compound, space group, functional, conduction-band effective mass [m_e]
MoN₃Y, P2₁/m, TASK, 0.78